Computed values

Within Meep, on r2SCAN, Ru5MgSc4 [#123] is found to have a polarization contrast ratio of the wire grid at a wavelength of 365 nm of 33.4 dB and a WGP transmittance T at λ = 365 nm of 64 %. Within Meep, on r2SCAN, PrRe2Al2C [P4/mmm] is found to have a polarization contrast ratio of the wire grid at a wavelength of 365 nm of 30.1 dB and a WGP transmittance T at λ = 365 nm of 65 %.